Task: estimate the r²SCAN result for cubic SiC (3C, F-43m) with 3.12% of the carbon atoms replaced by zinc (1.5×10²¹ cm⁻³) (periodic array of neutral dopants, at the undoped r2SCAN lattice, no spin-orbit coupling) (remark: not checked against measurements; the valence band edge is ill-defined).
Answer: theoretical ε̄_p(min) − E_V of the in-gap Zn p level, minority spin 1.71 eV, theoretical onset of the minority-spin Zn p-derived gap state above the VBM 1.45 eV, theoretical upper edge of the minority-spin Zn p in-gap level relative to the VBM 2.00 eV, percent occupancy of the minority-spin Zn p level in the forbidden gap 51 % and Zn character of the minority-spin Zn p level in the band gap 28 %